Simulation summary

We ran transition-state theory on ωB97M(2)//PBE0-D3(BJ) on the gas-phase reaction Sr(OiPr)2 → Sr(OH)(OiPr) + propene (remark: not checked against measurements) and found that its log10 of the high-pressure rate constant in s⁻¹ (200 °C) is -15.5, its log10 of the high-pressure rate constant in s⁻¹ (300 °C) is -10.5 and its log10 of the high-pressure rate constant in s⁻¹ (400 °C) is -6.9.
When the gas-phase reaction BCl2(NHiPr) → BHCl2 + HN=CMe2 is calculated with transition-state theory on ωB97M-V//PBE0-D3(BJ) (remark: not checked against measurements), the log10 of the high-pressure rate constant in s⁻¹ (200 °C) is -11.3, the log10 of the high-pressure rate constant in s⁻¹ (300 °C) is -7.0 and the log10 of the high-pressure rate constant in s⁻¹ (400 °C) is -4.0.
We ran transition-state theory on CCSD(T)//PBE0-D3(BJ) on the gas-phase reaction GaMe2(NHiPr) → GaHMe2 + HN=CMe2 (remark: not checked against measurements) and found that its log10 of the high-pressure rate constant in s⁻¹ (200 °C) is -3.0, its log10 of the high-pressure rate constant in s⁻¹ (300 °C) is -0.2 and its log10 of the high-pressure rate constant in s⁻¹ (400 °C) is 1.9.
When the gas-phase reaction SeH(OH) → Se + H2O is calculated with transition-state theory on ωB97M-V//PBE0-D3(BJ) (remark: not checked against measurements; the products need a change of spin), the log10 of the high-pressure rate constant in s⁻¹ (200 °C) is -6.8, the log10 of the high-pressure rate constant in s⁻¹ (300 °C) is -3.3 and the log10 of the high-pressure rate constant in s⁻¹ (400 °C) is -0.8.
We ran transition-state theory on ωB97M-V//PBE0-D3(BJ) on the gas-phase reaction GeMe3(nBu) → GeHMe3 + C4H8 (C4H8: 1-butene) (remark: not checked against measurements) and found that its log10 of the high-pressure rate constant in s⁻¹ (200 °C) is -28.4, its log10 of the high-pressure rate constant in s⁻¹ (300 °C) is -21.0 and its log10 of the high-pressure rate constant in s⁻¹ (400 °C) is -15.8.
When the gas-phase reaction Mo(OiPr)4 → MoH(OiPr)3 + Me2CO is calculated with transition-state theory on ωB97M-V//PBE0-D3(BJ) (remark: not checked against measurements; a ground state's spin is unsure), the log10 of the high-pressure rate constant in s⁻¹ (200 °C) is 0.1, the log10 of the high-pressure rate constant in s⁻¹ (300 °C) is 2.4 and the log10 of the high-pressure rate constant in s⁻¹ (400 °C) is 4.1.
We ran transition-state theory on ωB97M-V//PBE0-D3(BJ) on the gas-phase reaction Hf(nBu)Cl3 → HfHCl3 + C4H8 (C4H8: 1-butene) (remark: not checked against measurements; the saddle lies below the separated products) and found that its log10 of the high-pressure rate constant in s⁻¹ (200 °C) is 0.0, its log10 of the high-pressure rate constant in s⁻¹ (300 °C) is 2.3 and its log10 of the high-pressure rate constant in s⁻¹ (400 °C) is 3.9.
We ran transition-state theory on ωB97M(2)//PBE0-D3(BJ) on the gas-phase reaction SEt2 → SHEt + C2H4 (remark: not checked against measurements) and found that its log10 of the high-pressure rate constant in s⁻¹ (200 °C) is -18.0, its log10 of the high-pressure rate constant in s⁻¹ (300 °C) is -12.4 and its log10 of the high-pressure rate constant in s⁻¹ (400 °C) is -8.4.